ZrW2N3 [P-3m1, no. 164] | RPBE | density of electronic states g(E) within roughly 0.2 eV on either side of the Fermi level 0.426 states/eV per atom
CoZn [P-6m2, no. 187], ε_biax = +2.25% in the (0001) plane | DFT (PBEsol) | density of electronic states g(E) within roughly 0.2 eV on either side of the Fermi level 1.155 states/eV per atom | mean magnitude of the group velocity on the Fermi surface 2.503 10⁵ m/s | spin polarisation of the electronic states near the Fermi level -63.53 % | maximum local spin moment 1.324 Bohr magnetons | ⟨σ_∥⟩ (tension positive) 6.377 GPa
Ni4GeSi3 [R3, no. 146], (0001)-plane biaxial strain: +2.4%, cell clamped out of plane | DFT (PBEsol) | density of electronic states g(E) within roughly 0.2 eV on either side of the Fermi level 0.380 states/eV per atom | elastic strain energy 15.66 meV per atom | ⟨σ_∥⟩ (tension positive) 8.738 GPa
TiNbMo4 [P2/m] | DFT (PBE) | density of electronic states g(E) within roughly 0.2 eV on either side of the Fermi level 0.777 states/eV per atom
Sr2ZrNbO6 [I4/m, no. 87], ε_biax = +1.2% in the (100) plane | DFT (PBE) | density of electronic states g(E) within roughly 0.2 eV on either side of the Fermi level 0.253 states/eV per atom | elastic strain energy 3.457 meV per atom | ⟨σ_∥⟩ (tension positive) 3.366 GPa
KLaCd2O4 [P4/mmm, no. 123], uniaxially strained by -0.5% along [100] | PBE+D3 | density of electronic states g(E) within roughly 0.2 eV on either side of the Fermi level 0.090 states/eV per atom
Nb2WCN2 [I4mm, no. 107] | MS2 | density of electronic states g(E) within roughly 0.2 eV on either side of the Fermi level 0.413 states/eV per atom
Gd2TiAlO6 [Fm-3m] | DFT (PBEsol) (remark: doubtful) | density of electronic states g(E) within roughly 0.2 eV on either side of the Fermi level 0.752 states/eV per atom | spin polarisation of the electronic states near the Fermi level -95.32 %
CoNiAsI [P3m1, no. 156], keeping the CoNiPI lattice | DFT-LDA | density of electronic states g(E) within roughly 0.2 eV on either side of the Fermi level 0.993 states/eV per atom | mean magnitude of the group velocity on the Fermi surface 2.745 10⁵ m/s
WAg [R-3m, no. 166] | PBEsol+SOC | density of electronic states g(E) within roughly 0.2 eV on either side of the Fermi level 0.596 states/eV per atom | mean magnitude of the group velocity on the Fermi surface 5.756 10⁵ m/s
Ni2AsBr [P-6m2, no. 187] | WC | density of electronic states g(E) within roughly 0.2 eV on either side of the Fermi level 0.591 states/eV per atom | mean magnitude of the group velocity on the Fermi surface 3.658 10⁵ m/s
LaNiSi [I41md, no. 109], ε_biax = -3% in the (001) plane | DFT (PBEsol) | density of electronic states g(E) within roughly 0.2 eV on either side of the Fermi level 0.771 states/eV per atom | elastic strain energy 17.61 meV per atom | ⟨σ_∥⟩ (tension positive) -4.460 GPa